Q: What does mBEEF give for MgCdZnS₃ (space group R3m) (remark: doubtful: it includes the strain energy of another functional's geometry)?
A: The energy of formation is -1.07 eV/atom.

Task: estimate the DFT (LDA) result for Sn₂Bi₂STe₄ (space group P3̄m1) (remark: doubtful: it includes the strain energy of another functional's geometry).
Answer: energy of formation -0.27 eV/atom

Q: What does DFT-PBEsol give for Sr2Ca2Zn2P2BiSb (space group Cm)?
A: The energy of formation is -0.88 eV/atom.

Task: estimate the OFR2 result for Ti₃MoWAl (space group I4/mmm).
Answer: energy of formation -0.20 eV/atom

Task: estimate the DFT (r2SCAN) result for InNbO₄ (space group Cmcm).
Answer: energy of formation -2.42 eV/atom

Task: estimate the optB88-vdW result for SrAgCuZn (space group R3m).
Answer: energy of formation -0.23 eV/atom

Q: What does hybrid DFT (HSE06) give for NiAuSn₂ (space group P3̄m1)?
A: The energy of formation is -0.23 eV/atom.

Q: What does r²SCAN+rVV10 give for La₂Pt₂Al (space group Immm) (remark: doubtful: it includes the strain energy of another functional's geometry)?
A: The energy of formation is -1.12 eV/atom.

Q: What does hybrid DFT (HSE06) give for ZrTi₂RuN₄ (space group R3m) (remark: doubtful: it includes the strain energy of another functional's geometry)?
A: The energy of formation is -1.25 eV/atom.

Q: What does DFT-PBEsol give for Ge₂C₃ (space group I4̄m2)?
A: The energy of formation is 0.66 eV/atom.

Task: estimate the DFT-PBEsol result for WV3S6Te2 (space group P3m1) (remark: doubtful: it includes the strain energy of another functional's geometry).
Answer: energy of formation -0.76 eV/atom

Task: estimate the r²SCAN+rVV10 result for Zn₃CdO₈ (space group R3̄).
Answer: energy of formation -0.87 eV/atom

Q: What does hybrid DFT (HSE06) give for BeAlSiP₃ (space group Cc) (remark: doubtful: it includes the strain energy of another functional's geometry)?
A: The energy of formation is -0.52 eV/atom.

Task: estimate the r²SCAN+SOC result for LiCuHgPbTe₄ (space group I4̄).
Answer: energy of formation -0.34 eV/atom

Task: estimate the DFT-PBEsol result for SiC₂P₄ (space group Pn3̄m).
Answer: energy of formation 1.57 eV/atom

Q: What does hybrid DFT (HSE06) give for MoPd₃ (space group R3̄m)?
A: The energy of formation is -0.07 eV/atom.

Task: estimate the rMS-RPBEl result for HfZr₂WN₄ (space group P2/m) (remark: doubtful: it includes the strain energy of another functional's geometry).
Answer: energy of formation -1.14 eV/atom

Q: What does hybrid DFT (HSE06) give for Ba2OsInO6 (space group Fm-3m) (remark: not the ground state)?
A: The energy of formation is -2.02 eV/atom.

Task: estimate the DFT-PBEsol result for CaPdO₃ (space group C2/m).
Answer: energy of formation -1.46 eV/atom

Q: What does r²SCAN+rVV10 give for TaAu2 (space group I4/mmm)?
A: The energy of formation is 0.03 eV/atom.

Task: estimate the DFT (LDA) result for Ga₂AlBSb₄ (space group P4̄2m).
Answer: energy of formation 0.08 eV/atom

Task: estimate the DFT (r2SCAN) result for Ti2HfGa5 (space group I4mm).
Answer: energy of formation -0.38 eV/atom

Q: What does PET-OMat-S (machine-learned potential) give for Sr₂Mn₄PbGe₃ (space group Amm2)?
A: The energy of formation is -0.18 eV/atom.

Task: estimate the MS-PBEl result for TiOs₂Ge (space group Fm3̄m).
Answer: energy of formation -0.42 eV/atom

Q: What does DFT-PBEsol give for AgSn₄ (space group Ccce)?
A: The energy of formation is -0.02 eV/atom.

Q: What does hybrid DFT (HSE06) give for A15 Ta₃Si (space group Pm3̄n)?
A: The energy of formation is -0.33 eV/atom.
Experimentally, Ta3Si (P42/n) has a formation enthalpy of -154 kJ/mol, or -0.399 eV/atom (298 K).

Task: estimate the r²SCAN+SOC result for RbAgBr₂ (space group R3̄m).
Answer: energy of formation -1.27 eV/atom

Q: What does optB88-vdW give for Ba₂Ca₈ZnCd (space group I4/mmm)?
A: The energy of formation is -0.09 eV/atom.

Task: estimate the BEEF-vdW result for Ti₄Ru₄C₃N (space group I4mm).
Answer: energy of formation -0.65 eV/atom

Task: estimate the DFT (r2SCAN) result for HgAl₂Te₄ (space group P4̄2m).
Answer: energy of formation -0.46 eV/atom

Task: estimate the BEEF-vdW result for LiGaSe₂ (space group P4̄m2).
Answer: energy of formation -0.92 eV/atom

Q: What does DFT (LDA) give for ScBrI2 (space group C2/m)?
A: The energy of formation is -1.79 eV/atom.